Computed values

LiBiGe3Te5 (R3m, No. 160), (10-17) face
functional: r²SCAN
surface energy: 0.26 J/m²

YPtGe (Pnma), (210) surface
functional: r²SCAN
surface energy: 1.39 J/m²

ordered Mg1.875Zn0.125GaPN4 (P1, No. 1), (100) face
functional: r²SCAN
surface energy: 1.48 J/m²

Sr16MoSi7O32 (P1, No. 1), (010) face
functional: GGA-PBEsol
surface energy: 0.72 J/m²

FeCo7 (Fm-3m, No. 225), (331) face
functional: r²SCAN
surface energy: 2.74 J/m²

ordered Hg0.125Cd0.875Te (F-43m, No. 216), (110) face, alternative slab cut
functional: r2SCAN+rVV10
surface energy: 0.44 J/m²

ThTe (Pm-3m, No. 221), (211) face
functional: r2SCAN+rVV10
surface energy: 1.23 J/m²

Sr2Sb (R-3m, No. 166), (0001) face
functional: r2SCAN+rVV10
surface energy: 0.25 J/m²